DFT results

When initially bare 4H-SiC(11-20) after adsorption of 14.9 F per nm² (1.07 nm² cell) is calculated with r²SCAN+rVV10 (remark: a rebuilt layer, which a real surface needn't reach), the mean Bader charge before the modification, lifted surface Si bonded to 3 F of the added atoms is 2.76 e and the mean net Bader charge after modification, lifted surface Si atoms bonded to 3 added F atoms is 3.28 e.
We ran r²SCAN+rVV10 on GaN (10-10) slab, F-capped at every top Ga and H-capped at every top N, with 6.1 HF/nm² adsorbed (0.99 nm² cell) (remark: a rebuilt layer, which a real surface needn't reach) and found that its pre-modification mean Bader charge of surface Ga that becomes bonded to 1 added F is 1.80 e, its post-modification mean Bader charge of surface Ga bound to 1 added F is 1.90 e, its mean Ga–N back-bond length before modification, for back bonds that stay intact, surface Ga bonded to 1 of the added F is 1.939 Å and its ⟨d(Ga–N)⟩ of the intact back bonds after modification for surface Ga bonded to 1 of the added F atoms is 2.002 Å.
When bare ZrN(100) following fluorine adsorption, 14.3 × 10¹⁴ cm⁻² F added (0.84 nm² cell) is calculated with r²SCAN+rVV10 (remark: a rebuilt layer, which a real surface needn't reach; the slab may be too thin), the mean Bader charge before the modification, lifted surface Zr bonded to 6 F of the added atoms is 1.99 e, the mean net Bader charge after modification, lifted surface Zr atoms bonded to 6 added F atoms is 2.81 e, the average length on the unmodified surface of the back bonds to N that stay intact, for surface Zr later lifted and bonded to 6 added F is 2.291 Å and the average post-modification Zr–N bond distance over the unbroken backbonds of lifted surface Zr coordinated to 6 added F is 2.579 Å.
We ran r²SCAN+rVV10 on initially bare tetragonal SrTiO3(001), SrO-ended, after adsorbing 5.0 HBr per nm² (1.21 nm² cell) (remark: a rebuilt layer, which a real surface needn't reach) and found that its mean Bader charge before the modification, lifted surface Sr bonded to 4 Br of the added atoms is 1.61 e, its mean net Bader charge after modification, lifted surface Sr atoms bonded to 4 added Br atoms is 1.58 e, its average length on the unmodified surface of the back bonds to O that stay intact, for surface Sr later lifted and bonded to 4 added Br is 2.754 Å and its average post-modification Sr–O bond distance over the unbroken backbonds of lifted surface Sr coordinated to 4 added Br is 2.462 Å.